{"formula": "ZnInGaO4", "sg": "R3m", "case": "Cd on Ga's site", "xc": "r²SCAN", "cadmium Bader net charge at a total defect charge of -1 [e]": 1.27}